TiRu2Ge (space group Fm-3m, cubic), (110) facet by RPA, on RPBE's structures → E_ads(H) from the RPA -0.84 eV
WC-type ZrSe, (10-10) facet, sites: 1 by RPA, on RPBE's structures → E_ads(H) from the RPA -1.03 eV
AgPdY (space group Cmcm, orthorhombic), (130) facet, sites: 1 by RPA, on RPBE's structures → E_ads(H) from the RPA -0.38 eV
CuGePS (space group R3m, rhombohedral), (11-20) facet, sites: 1 by RPA, on RPBE's structures → E_ads(H) from the RPA -0.14 eV
Pd9Ti2Tm (space group P4/mmm, tetragonal), (001) facet by RPA, on RPBE's structures → E_ads(H) from the RPA -0.53 eV
Pd8YCaB2 (space group P6/mmm, hexagonal), (0001) facet by RPA, on RPBE's structures → E_ads(H) from the RPA -0.44 eV
Pd4B (space group C2/c, monoclinic), (001) facet by RPA, on RPBE's structures → E_ads(H) from the RPA -0.29 eV, CO adsorption energy (RPA) -1.06 eV, adsorption energy difference (H minus CO) in the random phase approximation 0.77 eV
IrSr2Si (space group R3m, rhombohedral), (0001) facet, sites: 1 by RPA, on RPBE's structures → E_ads(H) from the RPA -0.64 eV, CO adsorption energy (RPA) -0.55 eV, adsorption energy difference (H minus CO) in the random phase approximation -0.09 eV